Calculated properties

Ta (Im-3m), free-standing 2.04 nm diameter [100] nanowire, 60 atoms per repeat by DFT (r2SCAN) => N(EF) 1.15 states/(eV atom)
ruthenium aluminide (Pm-3m), randomly distributed In_Ru substitutional defects, 2.8 per 100 lattice sites, or 6% of the Ru sites by DFT-PBEsol => N(EF) 0.71 states/(eV atom)